With G0W0 from r2SCAN, we obtain for ZnTaO4 (P-1) a calculated band gap by G0W0 of 4.88 eV.